formula, case, theory, remark, electron affinity [eV]
ZrSeHI, "2D form, bilayer, parallel stacking, Se over H", vdW-DF-cx, doubtful, 2.67
Ag2BrI, "sheet, two layers, turned 180°, I over a hollow", SCAN, doubtful, 4.76
Pb2Bi2S5, "sheet, two layers, turned 180°, S over S", HSE06, "doubtful: the run may have ended in a false, metastable or unconverged electronic or spin state", 5.12
magnesium gallium sulfide (Mg2Ga2S5), "2D form, bilayer, 0° twist, S over deeper-lying S", rVV10, -, 4.64